First-principles data

H interstitial in amorphous In-Si-Zn-O (In:Si:Zn = 3:1:2), Fermi level at the conduction band edge, relative to ½H2 / DD-PBE0 (remark: a learned potential made the glass; not checked against measurements) / standard deviation of the defect formation energy across sites (q = +1) 0.30 eV / standard deviation σ of the site-resolved formation energies at charge -1 (hydridic H only at charge -1) 0.42 eV
SiH2CH2CHCH2* → CH2CHCH2* + SiH2* on the Ni/Si-terminated NiSi(010) surface (b < a < c) / r2SCAN+rVV10//rev-vdW-DF2 (remark: not checked against measurements) / reaction energy E_rxn, non-interacting separate adsorbates -0.21 eV